Simulation summary

Calculations on the gas-phase ligand exchange SiH2I2 + SiCl4 → SiHClI2 + SiHCl3 with ωB97X-D3(BJ) yield a Si-Cl distance (new bond in the first product) of 2.03 Å, a Si-Cl Mayer bond order (new bond in the first product) of 1.21, a Hirshfeld charge on the Si in the first product of 0.25 e, a Si-H distance (new bond in the second product) of 1.47 Å, a Si-H Mayer bond order (new bond in the second product) of 0.94 and a Hirshfeld charge on the Si in the second product of 0.35 e.